Relaxed structures from a DFT study of P substituting for Cu at the metastable form of the coincidence interface of Al-terminated θ-CuAl2(001) with Ta-terminated WC-type TaN(0001)

They can include metastable forms and reference structures, such as a clean host or a free molecule. Learned potentials proposed many of the starting structures, and made any amorphous part.

A slab (Al62Cu30N45PTa60), relaxed in r2SCAN with the first 48 atoms held:
198
Lattice="6.0007 6.0007 0 -12.0015 6.0007 0 0 0 35.87" pbc="T T F"
N 1.967 2.003 13.746
N -9.244 5.205 13.701
N -1.64 5.608 13.749
N 5.959 5.995 13.748
N -4.458 6.418 13.737
N -7.236 7.208 13.728
N -5.248 9.198 13.729
N -0.849 2.811 13.8
N -3.647 3.6 13.75
N 3.955 4.006 13.758
N -6.449 4.395 13.77
N 1.171 4.793 13.791
N 3.167 6.791 13.792
N 0.359 7.603 13.777
N -2.434 8.411 13.771
Ta -2.058 4.021 15.233
Ta -4.83 4.807 15.187
Ta -7.667 5.622 15.172
Ta -0.032 5.969 15.22
Ta -10.415 6.375 15.155
Ta -2.847 6.792 15.186
Ta 1.994 7.993 15.224
Ta -8.406 8.381 15.191
Ta -3.663 9.628 15.174
Ta -6.42 10.367 15.196
Ta -1.217 1.165 15.271
Ta 0.796 3.179 15.269
Ta 2.786 5.175 15.32
Ta -5.641 7.603 15.251
Ta -0.816 8.777 15.311
Cu -6.507 4.689 17.241
Cu -2.725 8.471 17.238
Cu -9.609 7.434 17.337
Cu -5.468 11.582 17.341
Cu -2.266 2.542 17.418
Cu -0.575 4.23 17.422
Al -4.4 3.554 17.631
Al -8.997 4.958 17.6
Al -4.42 6.395 17.588
Al -1.588 6.365 17.612
Al 1.157 6.792 17.597
Al -7.696 9.639 17.56
Al -7.13 7.01 17.697
Al -5.054 9.099 17.7
Al 0.059 1.906 17.804
Al 1.781 4.058 17.799
Al 3.898 6.176 17.794
Al -0.806 8.773 18.719
Ta -1.244 1.205 6.514
Ta 0.756 3.206 6.514
Ta -2.042 4.003 6.514
Ta -4.841 4.802 6.507
Ta 2.757 5.206 6.515
Ta -7.642 5.603 6.5
Ta -0.041 6.003 6.515
Ta -10.445 6.406 6.503
Ta -2.84 6.802 6.507
Ta -5.642 7.604 6.5
Ta 1.959 8.003 6.515
Ta -8.445 8.406 6.504
Ta -0.84 8.802 6.508
Ta -3.642 9.604 6.5
Ta -6.445 10.406 6.504
N 1.955 2.007 7.98
N -0.843 2.805 7.99
N -3.642 3.603 7.987
N 3.955 4.007 7.981
N -6.442 4.402 7.979
N 1.157 4.805 7.99
N -9.245 5.205 7.973
N -1.641 5.603 7.987
N 5.955 6.007 7.98
N -4.442 6.403 7.978
N 3.157 6.805 7.991
N -7.245 7.206 7.974
N 0.358 7.604 7.988
N -2.441 8.404 7.979
N -5.245 9.206 7.974
Ta -1.239 1.2 9.416
Ta 0.762 3.2 9.416
Ta -2.037 3.998 9.415
Ta -4.837 4.797 9.405
Ta 2.762 5.2 9.417
Ta -7.637 5.598 9.396
Ta -0.036 5.998 9.416
Ta -10.44 6.4 9.399
Ta -2.836 6.798 9.406
Ta -5.637 7.599 9.397
Ta 1.964 7.998 9.416
Ta -8.439 8.401 9.401
Ta -0.836 8.798 9.41
Ta -3.637 9.599 9.396
Ta -6.439 10.401 9.402
N -9.241 5.202 10.847
N 1.957 2.007 10.859
N -0.841 2.802 10.879
N -3.64 3.599 10.87
N 3.957 4.005 10.863
N -6.441 4.398 10.861
N 1.161 4.802 10.88
N -1.638 5.602 10.87
N 5.955 6.005 10.86
N -4.441 6.402 10.858
N 3.16 6.801 10.881
N -7.241 7.203 10.851
N 0.36 7.602 10.876
N -2.436 8.402 10.862
N -5.242 9.202 10.851
Ta -1.239 1.201 12.338
Ta 0.761 3.2 12.337
Ta -2.038 3.999 12.325
Ta -4.84 4.798 12.311
Ta 2.762 5.2 12.34
Ta -7.637 5.597 12.295
Ta -0.035 6 12.329
Ta -10.441 6.402 12.293
Ta -2.836 6.801 12.311
Ta -5.639 7.6 12.303
Ta 1.962 7.997 12.33
Ta -8.439 8.402 12.305
Ta -0.837 8.799 12.333
Ta -3.636 9.598 12.295
Ta -6.441 10.4 12.306
Cu -3.45 1.909 19.337
Cu 0.036 5.413 19.343
Cu -8.845 8.339 19.344
Cu -6.386 10.776 19.324
Cu -5.934 5.194 19.443
Cu -3.223 7.892 19.437
Al -1.893 3.844 19.825
Al -10.274 6.223 19.894
Al -1.148 1.067 20.385
Al 0.893 3.109 20.401
Al -8.303 4.283 20.594
Al -7.084 7.126 20.643
Al -5.17 3.1 20.749
Al -3.875 5.843 20.734
Al 1.912 6.05 20.736
Al -5.158 9.048 20.651
Al 3.762 4.197 20.751
Al -1.12 7.158 20.759
Cu -3.091 2.166 21.685
Cu -0.21 5.067 21.68
Cu -9.165 8.033 21.709
Cu -6.065 11.153 21.672
Cu -6.15 5.129 21.808
Cu -3.156 8.131 21.797
Al 0.831 1.154 22.886
Al -1.072 3.045 22.871
Al 1.87 4.13 22.918
Al 3.851 6.104 22.91
Al -4.096 4.18 23.044
Al -8.191 6.05 23.036
Al -2.224 6.083 23.039
Al -5.174 7.154 22.996
Al 0.799 7.19 22.972
Al -7.09 9.066 22.962
Al -1.123 9.117 22.995
Al -4.092 10.164 22.995
Cu -3.112 2.125 24.097
Cu -0.167 5.122 24.069
Cu -6.132 11.139 24.094
Cu -6.117 5.128 24.23
Cu -9.149 8.131 24.152
Cu -3.141 8.143 24.206
Al 1.896 6.095 25.248
Al -1.065 1.223 25.283
Al 0.816 3.114 25.291
Al -2.174 4.173 25.29
Al 3.791 4.197 25.297
Al -10.072 6.121 25.34
Al -1.064 7.184 25.34
Al -5.163 3.086 25.384
Al -8.154 4.218 25.4
Al -4.091 6.1 25.428
Al -7.122 7.144 25.378
Al -5.211 9.061 25.361
Cu -6.124 11.153 26.448
Cu -0.15 5.13 26.527
Cu -3.102 2.128 26.571
Cu -9.178 8.195 26.645
Cu -3.132 8.176 26.604
Cu -6.141 5.126 26.754
Al 1.905 4.293 27.533
Al -1.08 3.118 27.573
Al -3.918 4.246 27.563
Al 3.803 6.112 27.64
Al 0.923 7.06 27.599
Al -4.053 10.352 27.631
Al 0.744 1.262 27.656
Al -5.257 7.251 27.704
Al -0.909 8.894 27.67
Al -7.109 9.155 27.673
Al -2.065 6.133 27.752
Al -8.053 6.428 27.837
P -6.226 11.227 28.805
Al -3.172 8.178 29.163
Al -8.072 4.507 29.503

A slab (Al62Cu31N45Ta60), relaxed in r2SCAN with the first 48 atoms held:
198
Lattice="6.0007 6.0007 0 -12.0015 6.0007 0 0 0 35.87" pbc="T T F"
N 1.967 2.003 13.746
N -9.244 5.205 13.701
N -1.64 5.608 13.749
N 5.959 5.995 13.748
N -4.458 6.418 13.737
N -7.236 7.208 13.728
N -5.248 9.198 13.729
N -0.849 2.811 13.8
N -3.647 3.6 13.75
N 3.955 4.006 13.758
N -6.449 4.395 13.77
N 1.171 4.793 13.791
N 3.167 6.791 13.792
N 0.359 7.603 13.777
N -2.434 8.411 13.771
Ta -2.058 4.021 15.233
Ta -4.83 4.807 15.187
Ta -7.667 5.622 15.172
Ta -0.032 5.969 15.22
Ta -10.415 6.375 15.155
Ta -2.847 6.792 15.186
Ta 1.994 7.993 15.224
Ta -8.406 8.381 15.191
Ta -3.663 9.628 15.174
Ta -6.42 10.367 15.196
Ta -1.217 1.165 15.271
Ta 0.796 3.179 15.269
Ta 2.786 5.175 15.32
Ta -5.641 7.603 15.251
Ta -0.816 8.777 15.311
Cu -6.507 4.689 17.241
Cu -2.725 8.471 17.238
Cu -9.609 7.434 17.337
Cu -5.468 11.582 17.341
Cu -2.266 2.542 17.418
Cu -0.575 4.23 17.422
Al -4.4 3.554 17.631
Al -8.997 4.958 17.6
Al -4.42 6.395 17.588
Al -1.588 6.365 17.612
Al 1.157 6.792 17.597
Al -7.696 9.639 17.56
Al -7.13 7.01 17.697
Al -5.054 9.099 17.7
Al 0.059 1.906 17.804
Al 1.781 4.058 17.799
Al 3.898 6.176 17.794
Al -0.806 8.773 18.719
Ta -1.244 1.205 6.514
Ta 0.756 3.206 6.514
Ta -2.042 4.003 6.514
Ta -4.841 4.802 6.507
Ta 2.757 5.206 6.515
Ta -7.642 5.603 6.5
Ta -0.041 6.003 6.515
Ta -10.445 6.406 6.503
Ta -2.84 6.802 6.507
Ta -5.642 7.604 6.5
Ta 1.959 8.003 6.515
Ta -8.445 8.406 6.504
Ta -0.84 8.802 6.508
Ta -3.642 9.604 6.5
Ta -6.445 10.406 6.504
N 1.955 2.007 7.98
N -0.843 2.805 7.99
N -3.642 3.603 7.987
N 3.955 4.007 7.981
N -6.442 4.402 7.979
N 1.157 4.805 7.99
N -9.245 5.205 7.973
N -1.641 5.603 7.987
N 5.955 6.007 7.98
N -4.442 6.403 7.978
N 3.157 6.805 7.991
N -7.245 7.206 7.973
N 0.359 7.604 7.988
N -2.441 8.404 7.979
N -5.245 9.206 7.974
Ta -1.239 1.199 9.416
Ta 0.762 3.2 9.416
Ta -2.037 3.998 9.415
Ta -4.837 4.797 9.405
Ta 2.762 5.2 9.417
Ta -7.637 5.598 9.396
Ta -0.036 5.998 9.416
Ta -10.44 6.4 9.399
Ta -2.836 6.798 9.406
Ta -5.637 7.599 9.397
Ta 1.964 7.998 9.416
Ta -8.439 8.401 9.401
Ta -0.836 8.798 9.41
Ta -3.637 9.599 9.396
Ta -6.439 10.401 9.402
N -9.241 5.202 10.847
N 1.957 2.007 10.859
N -0.841 2.802 10.879
N -3.64 3.599 10.87
N 3.957 4.005 10.863
N -6.441 4.398 10.861
N 1.161 4.802 10.88
N -1.638 5.602 10.87
N 5.955 6.005 10.86
N -4.441 6.402 10.858
N 3.16 6.801 10.881
N -7.241 7.203 10.851
N 0.36 7.602 10.875
N -2.436 8.402 10.862
N -5.242 9.202 10.852
Ta -1.239 1.201 12.338
Ta 0.761 3.2 12.337
Ta -2.038 3.999 12.325
Ta -4.84 4.798 12.311
Ta 2.763 5.2 12.34
Ta -7.637 5.597 12.295
Ta -0.035 6 12.329
Ta -10.441 6.402 12.293
Ta -2.836 6.801 12.311
Ta -5.639 7.6 12.303
Ta 1.962 7.997 12.33
Ta -8.439 8.402 12.305
Ta -0.837 8.799 12.333
Ta -3.636 9.598 12.295
Ta -6.441 10.4 12.306
Cu -3.446 1.908 19.347
Cu -8.84 8.343 19.336
Cu -6.394 10.783 19.314
Cu -5.937 5.185 19.442
Cu 0.059 5.389 19.352
Cu -3.22 7.873 19.425
Al -1.908 3.867 19.822
Al -10.282 6.237 19.862
Al -1.162 1.078 20.371
Al 0.884 3.113 20.405
Al -8.315 4.299 20.589
Al -7.079 7.128 20.632
Al -5.149 9.05 20.625
Al 3.754 4.209 20.735
Al -3.857 5.816 20.71
Al -1.115 7.117 20.738
Al -5.164 3.084 20.76
Al 1.904 6.062 20.765
Cu -6.057 11.169 21.64
Cu -3.083 2.167 21.712
Cu -0.192 5.066 21.719
Cu -9.173 8.038 21.691
Cu -6.134 5.125 21.805
Cu -3.14 8.111 21.767
Al 0.803 1.187 22.866
Al -1.098 3.085 22.934
Al 1.869 4.138 22.935
Al 3.848 6.116 22.923
Al -7.088 9.064 22.932
Al -8.175 6.062 23.009
Al -2.188 6.056 23.039
Al -5.165 7.151 22.967
Al 0.82 7.172 23.028
Al -1.098 9.092 22.973
Al -4.078 10.161 22.96
Al -4.072 4.168 23.056
Cu -6.129 11.134 24.035
Cu -9.145 8.126 24.116
Cu -3.135 8.122 24.148
Cu -3.108 2.125 24.163
Cu -6.111 5.141 24.217
Cu -0.141 5.123 24.162
Al -1.06 1.178 25.295
Al 0.829 3.08 25.309
Al -8.142 4.203 25.301
Al 3.808 4.175 25.268
Al -10.09 6.133 25.265
Al -1.076 7.193 25.345
Al -5.24 9.022 25.27
Al -5.155 3.093 25.386
Al -2.148 4.155 25.386
Al -4.064 6.082 25.393
Al 1.927 6.095 25.358
Al -7.13 7.148 25.395
Cu -6.122 11.113 26.414
Cu -3.162 8.154 26.544
Cu -9.15 8.137 26.601
Cu -3.094 2.103 26.688
Cu -6.115 5.13 26.696
Cu -0.13 5.125 26.67
Al -3.926 10.356 27.278
Al -0.862 2.882 27.534
Al 2.008 4.266 27.538
Al -3.938 4.262 27.588
Al 0.696 7.308 27.551
Al -7.143 9.118 27.642
Al 3.997 6.048 27.704
Al -2.151 6.213 27.739
Al -5.179 7.143 27.759
Al -1.196 9.191 27.783
Al -7.983 6.297 27.9
Al -10.98 6.995 27.861
Cu -5.809 10.883 28.82
Al -3.438 8.515 29.194
Al -9.519 5.188 29.744
